Simulation summary

Calculations on La replacing Ca in orthorhombic CaV₂O₅ [Pmmn] (1 out of 4) with HSE06 (remark: doubtful: the run may have ended in a false, metastable or unconverged electronic or spin state) yield a calculated maximum gap around the Fermi energy of 2.122 eV, a calculated energy of the lowest unoccupied state relative to the highest occupied state of 0.000 eV and a net spin magnetic moment per cell of 0.000 Bohr magnetons. With LDA, we obtain for orthorhombic YIrGe (010) [Pnma] (8.5 Å thick) a calculated energy band gap of 0.00 eV. Calculations on Li replacing Hg in monoclinic ordered Mg₀.₅Hg₀.₅Se [P2₁/m] (12.5% Li doping) with HSE06 yield a calculated maximum gap around the Fermi energy of 1.120 eV and a calculated energy of the lowest unoccupied state relative to the highest occupied state of 0.000 eV. With HSE06, we obtain for orthorhombic Sc₃RuGa₂Al₂Zn [Amm2] an atomic volume of 17.6 Å³ per atom. With HSE06, we obtain for a slab cut parallel to the (100) plane of HfZrCoAs (~10 Å thick, indexed on the ordered crystal's axes, outermost As replaced by Bi) a N(E) within ~0.2 eV of EF of 0.506 states/eV per atom. With r²SCAN+SOC, we obtain for tetragonal Ru₂CoAl₃ (101) [P4/mmm] (8.4 Å thick) (remark: doubtful: it includes the strain energy of another functional's geometry) a surface formation energy of 2.66 J/m2. Calculations on Ni replacing Cr in trigonal YCr₂O₆ [P-31m] (1 out of 6) with r2SCAN yield a N(E) within ~0.4 eV of EF of 0.379 states/eV per atom, a degree of spin polarisation around EF of 99.98 %, a net spin magnetic moment per cell of 7 Bohr magnetons and a max. atomic spin moment ms of 1.538 Bohr magnetons. With HSE06+D3, we obtain for a 2D sheet of tetragonal Sr₂ZnO₂I₂ [I4/mmm] (layer count 3) a cleavage energy Ecl of 0.19 J/m2. With r2SCAN, we obtain for orthorhombic Co₂Cu₃AgAl₄ [Amm2] a N(E) within ~0.4 eV of EF of 0.455 states/eV per atom, a degree of spin polarisation around EF of -26.88 % and a max. atomic spin moment ms of 1.930 Bohr magnetons. With r²SCAN+D3(BJ), we obtain for Bi replacing Te (6-fold site) in rhombohedral Te₄O₉ [R-3] (1 out of 8) a unit cell dimension a of 9.429 Å, a lattice parameter c of 14.42 Å, an average distance from the dopant site to its 6 nearest neighbors of 2.111 Å and a ΔV/V (per-atom volumes) of 1.969 %. Calculations on a sheet of AgAuCl4 with HSE06 yield an electron affinity of 5.42 eV. With HSE06, we obtain for the (110) surface of IrPtSi [F-43m] (6.0 Å film) a workfunction of 5.36 eV. With r²SCAN+SOC, we obtain for Br replacing C (site 2 of 3) in rhombohedral Ti₈C₅ [R-3m] (1 out of 10) a N(E) within ~0.4 eV of EF of 0.465 states/eV per atom. Calculations on a neutral Cu interstitial in BeZnS2 [Pna21] (32-atom cell) with TASK yield a calculated maximum gap around the Fermi energy of 3.237 eV and a calculated energy of the lowest unoccupied state relative to the highest occupied state of 0.000 eV. Calculations on Au replacing Ru in tetragonal LaRu₂Ga₂ [I4/mmm] (1 out of 10) with r2SCAN yield a ΔE_sub of -1.10 eV. With SCAN, we obtain for I replacing Se in tetragonal ZrGaSe [P4/nmm] (1 out of 8) a N(E) within ~0.4 eV of EF of 0.425 states/eV per atom. With PET-OMAD-S (machine-learned potential), we obtain for a neutral Pt monovacancy in cubic MgPt₆Pd [Fm-3m] (pure-element reservoirs, 32-atom supercell) a ΔEf of 1.57 eV. Calculations on Al substituting for Si (site 3 of 4) in SnSi7Ge8 [P-4m2] (1 in 14) with r2SCAN yield a unit cell dimension a of 3.964 Å, a lattice parameter c of 22.69 Å, an average distance from the dopant site to its 4 nearest neighbors of 2.455 Å and a ΔV/V (per-atom volumes) of 0.666 %. With PBEsol, we obtain for monoclinic Zn₂V₃MnO₈ [C2/m] a unit cell dimension a of 10.10 Å, a unit cell dimension b of 5.799 Å and a lattice parameter c of 5.977 Å. Calculations on In replacing Al (next to 6 Al, 2 Cu, 4 Ni and 2 Pt) in tetragonal PtNi₂Cu₃Al₆ [I4mm] (16.7% In doping) with BEEF-vdW yield a N(E) within ~0.4 eV of EF of 0.276 states/eV per atom. Calculations on Rb2KAg3Sb2 [R-3m] with HSE06 yield a calculated maximum gap around the Fermi energy of 1.841 eV and a calculated energy of the lowest unoccupied state relative to the highest occupied state of 1.841 eV. With LDA, we obtain for the (110) surface of Al2SiTe [I-42d] (18.9 Å film) an electron affinity of 4.52 eV. Calculations on Nb8Rh [I4/mmm] with PET-MAD-S 1.6 (machine-learned potential) yield a bulk modulus B0 of 136 GPa. Calculations on trigonal PtCoGe (11-20) [P3m1] (4.0 Å thick) with HSE12s yield a N(E) within ~0.2 eV of EF of 0.331 states/eV per atom, a degree of spin polarisation around EF of 24.15 % and a max. atomic spin moment ms of 2.529 Bohr magnetons. With mTASK, we obtain for Cs replacing Rb in orthorhombic Rb₂CoS₂ [Ibam] (1 out of 12) (remark: not the ground state; doubtful: the run may have ended in a false, metastable or unconverged electronic or spin state) a net spin magnetic moment per cell of 17.9 Bohr magnetons and a max. atomic spin moment ms of 2.612 Bohr magnetons. With HSE06, we obtain for a neutral Te interstitial in tetragonal ordered Sr₀.₈Ca₀.₂Te [I4/mmm] (pure-element reservoirs, 30-atom supercell) (remark: doubtful: it includes the strain energy of another functional's geometry) a ΔEf of 1.82 eV. With r2SCAN, we obtain for Zn replacing Al in monoclinic Ga₅AlAs₅Sb [Pm] (1 out of 4) a ΔE_sub of 0.87 eV. Calculations on rhombohedral Cu₃AgGe₄P₄S₄ [R3m] with r2SCAN yield a density ρ of 4.494 g/cm3, a nearest-neighbor distance averaged over all atoms of 2.234 Å, a unit cell dimension a of 7.573 Å, a lattice parameter c of 18.77 Å, an average nearest-neighbor distance around Cu (CN = 4) of 2.280 Å and an average nearest-neighbor distance around Ag (CN = 4) of 2.425 Å. Calculations on triclinic Co₂Pt₃NiAu₂ [P-1] with MACE-MPA-0 (machine-learned potential) yield an atomic volume of 14.7 Å³ per atom. With LDA, we obtain for a slab cut parallel to the (110) plane of TiNb (~14 Å thick, outermost Nb replaced by Fe) a magnetization M of 0.08 μB per atom. With r2SCAN, we obtain for a (100) film of Ag4Al3 (about 11 Å thick ({211} on the underlying cubic axes), with Li for the outermost Ag) a workfunction of 3.05 eV. Calculations on Ge replacing Si in tetragonal Ti₂VSi₂ [P4/mbm] (1 out of 12) with PBEsol yield a N(E) within ~0.4 eV of EF of 0.625 states/eV per atom.